Dy3MnAlS7 (P63): theory against experiment

Lattice constant c: lab: 6.12 Å | calculated: DFT-PBE 6.158 Å
Lattice constant a: lab: 9.61 Å | calculated: DFT-PBE 9.5 Å